Simulation summary

Calculations on a surface Ru atom (bonded to 9 Ru, and to Zn of the adsorbate; level with the adsorbate-free surface's top heavy atom; one of 3 alike) beside reacted ZnMe2 (split into CH3Zn (on Ru) and CH3 (on Ru)) on adsorbate-free Ru (0001) facet (coverage 0.99 per nm²) with r2SCAN on r2SCAN+rVV10 geometries (remark: other products may be lower) yield a net Bader charge of the ruthenium atom in the ground state of -0.11 e and a Ru Bader charge (core-hole state, incl. hole charge) of -0.38 e. With r2SCAN on r2SCAN+rVV10 geometries, we obtain for a surface Ru atom (bonded to 6 Al and 4 Ru, and to Cl of the adsorbate; 0.1 Å above the adsorbate-free surface's top heavy atom; one of 2 alike) beside intact adsorbed BCl3 on clean RuAl(110) surface (coverage 1.00 per nm²) (remark: at best metastable, as a reacted form is lower) a net Bader charge of the ruthenium atom in the ground state of -1.65 e and a Ru Bader charge (core-hole state, incl. hole charge) of -1.48 e.